DFT results

With BEEF-vdW, we obtain for Sr$_2$SiO$_4$ (I4/mmm) an average electron effective mass of 0.39 m₀.